Calculated properties

| Formula | Symmetry | Case | Theory | Unit-cell parameter a [angstrom] | c-axis length [angstrom] | ρ [g/cm^3] | Average nearest-neighbour interatomic distance [angstrom] | Shortest Cd–neighbor distance in the first coordination shell [angstrom] | Longest Cd bond length in the first coordination shell [angstrom] |
|---|---|---|---|---|---|---|---|---|---|
| PbCdSTe | R3m | at 1.5 GPa | hybrid DFT (HSE06) | 4.218 | 41.14 | 7.535 | 2.924 | 2.787 | 3.016 |